r2SCAN+rVV10 predicts that the (0001) surface plane of AlAsO3 (R-3, #148) has a semi-local DFT ionization potential (IP) of 6.01 eV and an electron affinity (semilocal DFT) of 1.79 eV.
RPBE gives Cu2InO4 (I41/a) (compare: mixture) a V_RPBE of 11.12 Å^3/atom, a ΔE_f (RPBE) of -0.714 eV/atom and a RPBE max. site moment of 0.36 Bohr magnetons.